{"formula": "the gas-phase reaction BCl2(hmds) → BCl2 + hmds", "case": "hmds: bis(trimethylsilyl)amido", "xc": "ωB97M(2)//PBE0-D3(BJ)", "remark": "not checked against measurements", "bond dissociation enthalpy (BDE) at 298 K [kJ mol⁻¹]": 556.1}